Computed values

We ran EAM (force field) on Ni4PdCo (Cmmm) (biaxially strained by +0.75% in the (001) plane) (remark: without LO-TO splitting) and found that its highest optical phonon frequency at Γ is 291 cm-1.
We ran PBEsol on C15 Cr2Zr and found that its DOS within ~0.2 eV of E_F is 0.664 states/eV per atom.
When Ga4Sr3 (Immm) is calculated with vdW-DF3-opt2, the DOS within ~0.2 eV of E_F is 0.698 states/eV per atom.
We ran r2SCAN on VInO4 (Cmcm) (under biaxial strain of +1.5% in the (100) plane, other dimensions fixed) and found that its minimum optical phonon frequency ω_min at the Γ point (imaginary modes negative) is 109.5 cm-1, its relative permittivity ε_r (electronic contribution, averaged over directions) is 3.834 and its n_∞ (orientational average) is 1.958.